DFT results

r2SCAN ΔSCF on HSE06 geometries gives an O atom (bonded to 3 Zn at 2.00 to 2.07 Å and 1 In at 2.17 Å; 6.0 Å from the defect's centre; 6.9 Å into the amorphous InGaZn4O7 from the interface) at N on O's site with added H (charge +3; spin moment 1 μB; 5.8 Å into the amorphous InGaZn4O7 from the interface) in a stack of a-Al2O3 on a-InGaZn4O7 (remark: atoms' shifts narrowly missed their lab check; one small model of the interface; the mean of any spin-split line; includes a wider rearrangement of the stack; atoms move off their sites) an O 1s BE shift vs. the same atom without the defect of 0.62 eV.
ωB97M-V//r2SCAN+rVV10 gives the reaction Zn* + 2 Cl* + PEt3(g) → Zn vacancy + ZnCl2(PEt3)(g) at a top Zn atom (originally bonded to 4 Cl) on δ-ZnCl2 cut to expose its (100) plane (surface area of 1.82 nm² per cell) (remark: not checked against measurements) an overall reaction energy per removed atom of 1.36 eV.
r2SCAN+rVV10 gives a shorted capacitor of polar (Pca21) ZrO2 (001) between Mo(110) electrodes (8 cation planes thick, bcc Mo strained to fit the film, abrupt single-domain model, polarization counted from cubic fluorite, with 1/2 O removed for each outermost cation at its top interface, at the bottom electrode) (remark: this method missed its lab check; includes any change in the interface's bonding) a ferroelectric modulation of the electron barrier height (polarisation away from minus towards the electrode) of -0.02 eV and an effective screening length λ_eff of -0.002 Å.
DFT (r2SCAN) gives a Zn atom (bonded to 4 O; 3.51 Å from the defect) at interstitial H (charge -1; as H on metal; nearest metals Ga at 1.6 Å, Ga at 2.0 Å, Ga at 2.9 Å, In at 3.0 Å and Zn at 3.3 Å) in non-crystalline In–Ga–Zn oxide with [In]:[Ga]:[Zn] = 1:3:6 (remark: such values missed their lab check; a learned potential made the glass; usually not the lowest form at this charge) a ⁶⁷Zn C_Q of 26.3 MHz and a quadrupolar asymmetry of 0.41.
r2SCAN with a full core hole predicts that an O atom (neighbours In at 2.19 Å (which has 5 O), In at 2.25 Å (5 O), In at 2.29 Å (5 O), In at 2.32 Å (6 O); 1.68 Å from the defect) at an O vacancy (charge +2; the missing O was bonded to 4 In; nearest metals In at 2.0 Å, In at 2.3 Å, In at 2.5 Å, In at 2.6 Å and In at 3.1 Å) in non-crystalline In–Ga–Zn oxide with [In]:[Ga]:[Zn] = 4:1:1 (remark: such values missed their lab check; a learned potential made the glass; includes a lasting rearrangement of the glass) has an O K-edge absorption onset shift relative to the same atom without the defect of -0.40 eV and a defect-induced shift of the same atom's O K-edge absorption centroid of -0.56 eV.
DFT (r2SCAN) gives a pair made of a substitutional boron impurity at the gallium site and a substitutional lithium impurity at the gallium site in α-GaN (charge -1, C1 symmetry, local vibrational mode: the 5th highest of 9, in a phonon gap) (remark: its lab check passed, but had no case like this) a mode frequency (harmonic) of 446 cm^-1 and a harmonic wavenumber ν̃ after ¹¹B → ¹⁰B isotope substitution of the defect boron atom of 450 cm^-1.
RPBE ΔSCF on r2SCAN+rVV10 geometries gives an F atom (in F3S; bonded to S; one of 3 alike) of reacted SF4 (split into F3S (on Ir) and F (on Ir)) on bare Ir(111) (coverage 0.98 per nm²) (remark: not checked against measurements; other products may be lower) a ΔEB(F 1s) + Φ(adsorbate-free surface), relative to the average over 4 F bonded to S in gaseous SF4 of -4.23 eV.
r2SCAN+rVV10 predicts that the etch step (*Ge)GeH2Cl + HCl(g) → *GeH + GeH2Cl2(g) (HCl breaking the last Ge-Ge back bond) on Ge(111) with a single hydrogen atom chemisorbed on each first-layer germanium atom (simulation cell of 1.25 nm²) (remark: its k-points omit Γ, so the gap may be too wide) has a slab HOMO energy vs. vacuum before the reaction step of -4.93 eV, a lowest unoccupied level of the slab relative to the vacuum level before reaction of -3.44 eV and a slab HOMO energy vs. vacuum after reaction, with any gas-phase product removed of -4.69 eV.